{"formula": "barium hydride fluoride", "sg": "Pnma", "xc": "DD-RSH-CAM with spin-orbit coupling", "calculated excess of the least direct gap over the band gap by DD-RSH-CAM [eV]": 0.23}
{"formula": "Li4TeI2", "sg": "R-3m", "xc": "DD-RSH-CAM with spin-orbit coupling", "calculated excess of the least direct gap over the band gap by DD-RSH-CAM [eV]": 0.47}
{"formula": "CsTlF₂", "sg": "P2₁/m", "xc": "DD-RSH-CAM with spin-orbit coupling", "calculated excess of the least direct gap over the band gap by DD-RSH-CAM [eV]": 0.30}
{"formula": "Tl₂BeCl₄", "sg": "Pnma", "xc": "DD-RSH-CAM with spin-orbit coupling", "calculated excess of the least direct gap over the band gap by DD-RSH-CAM [eV]": 0.04}